Calculated properties

According to DFT (r2SCAN), ThCu4Al8 (I4/mmm) (remark: metallic, and in good metals electrons carry most of the heat) has a bulk over shear modulus of 1.86, a longitudinal sound speed of 5.82 km/s, a transverse sound speed of 3.26 km/s, a mean sound speed of 3.63 km/s, a Debye temperature of 434 K and a minimum lattice thermal conductivity of 1.1 W/(m K).

At the DFT (r2SCAN) level, Mg3Rh2P2 (Pbcm) shows a mean Bader basin volume (Mg) of 6.1 Å³, a mean Bader basin volume (Rh) of 24.4 Å³ and a mean Bader basin volume (P) of 23.4 Å³.

At the r²SCAN+U level, Ca2CuF6 (P4_2/mnm) shows a site moments (Cu) of 0.83 μB.

At the r²SCAN+rVV10 level, C12H16INO2S (P2_1) shows a formation energy of -0.17 eV per atom.

According to r²SCAN+U, U2Pu3O10 (C2/m) has a sizes of spin moments (with spin-orbit coupling, U) of 1.47 μB, a sizes of spin moments (with spin-orbit coupling, Pu) of 3.58 μB and a net spin moment (with spin-orbit coupling) of 15.36 μB per formula unit.

At the DFT (r2SCAN) level, La3Au2Al4 (C2/m) shows a width of hyperbolic range of 0.00 eV and a mean interband ε2 from 800 to 2500 nm of 36.

At the r²SCAN+U level, BaGd2CoO5 (Immm) shows a gap slope with pressure of -28.9 meV/GPa, a calculated gap slope with log volume of 3.97 eV, a calculated least direct gap slope with log volume of 3.97 eV, a log moment slope with log volume of 0.03 and a hydrostatic bulk modulus of 137 GPa.

At the r²SCAN+rVV10 level, NaSrAs (Pnma) shows a mean electron effective mass of 0.19 electron masses.